{"compound": "Pt3TlAs", "space_group": "P4/nmm, no. 129", "system": "(101) surface plane", "method": "DFT-r2SCAN", "DFT-r2SCAN OH adsorption energy [eV]": 0.02, "DFT-r2SCAN OOH adsorption energy [eV]": 3.57, "ΔEad(OH) − ΔEad(OOH) from DFT with r²SCAN [eV]": -3.552}
{"compound": "CuIrO4", "space_group": "Cmmm", "system": "(010) surface, slab: large", "method": "DFT-r2SCAN", "DFT-r2SCAN OH adsorption energy [eV]": 1.66, "DFT-r2SCAN OOH adsorption energy [eV]": 4.58, "ΔEad(OH) − ΔEad(OOH) from DFT with r²SCAN [eV]": -2.913}
{"compound": "Pd6SnSb", "space_group": "P4/mmm, no. 123", "system": "(201) surface plane", "method": "DFT-r2SCAN", "DFT-r2SCAN OH adsorption energy [eV]": 0.58}
{"compound": "Sr2Cu3", "space_group": "Cmcm", "system": "(010) surface", "method": "DFT-r2SCAN", "DFT-r2SCAN OH adsorption energy [eV]": -1.79, "Cl adsorption energy (r2SCAN) [eV]": -2.82, "r²SCAN adsorption energy difference ΔE_Cl − ΔE_OH [eV]": -1.027}